According to PBEsol on HSE06 geometries, the V_Zn–H_i center in monoclinic InGaZnO4 (P2/m, No. 10) (Ga and Zn ordered in rows, charge 0, spin 1/2, about C1 symmetry, nucleus: Ga with 4 O at 1.82 to 1.88 Å, 2.69 Å from the atom with the most spin) (remark: this charge is never the stable one; the sign means little, as η is near 1) has a C_Q(⁶⁹Ga) of -11.4 MHz. At the DD-PBE0 on HSE06 geometries level, the B_Ga–V_Ga center in GaN (charge 0, spin 3/2, about C1 symmetry, nucleus: Ga with 4 N at 1.92 to 2.00 Å, 2.0 Å from the atom with the most spin) shows a C_Q(⁶⁹Ga) of 14.1 MHz and a ∫(ρ↑ − ρ↓) dV over the atom's Voronoi cell of -0.003 electrons. According to HSE06 hybrid DFT, the F_O–V_Ga center in beta-Ga2O3 (C2/m, No. 12) (charge 0, spin 1, on the Ga site with 4 O at a mean 1.84 Å and the O site with 3 Ga at a mean 1.91 Å, about C1 symmetry, nucleus: Ga with 4 O at 1.83 to 1.86 Å, 6.23 Å from the atom with the most spin) has a C_Q(⁶⁹Ga) of -21.4 MHz, an asymmetry of the EFG tensor of 0.14, a ∫(ρ↑ − ρ↓) dV over the atom's Voronoi cell of -0.005 electrons, a spin-up minus spin-down s occupation in the atom's PAW sphere of -0.003 electrons, a N_p↑ − N_p↓ in the atom's PAW sphere of -0.006 electrons and a N_d↑ − N_d↓ in the atom's PAW sphere of 0.003 electrons.